DFT results

compound & space group & method & formation energy from the elements [eV atom⁻¹] \\
\hline
trigonal CaCd$_2$Sb$_2$ & P$\bar{3}$m1 & r²SCAN & -0.59 \\
Ti2SbP & P63/mmc & GGA-PBEsol & -0.99 \\
tetragonal PbLa$_4$Te$_3$ & I4/mmm & r²SCAN & -1.64 \\
monoclinic CuAlTeSe & Cc & HSE & -0.65 \\
Rb2PbO3 & Cmc21 & r²SCANh & -1.32 \\
cubic Sc$_{11}$Ru$_4$ & Fm$\bar{3}$m & r²SCAN & -0.41 \\
monoclinic Y$_2$CoSi$_2$ & C2/m & r²SCAN+rVV10 & -0.78 \\
Na3AgSn2O6 & C2/m & r²SCANh & -1.65 \\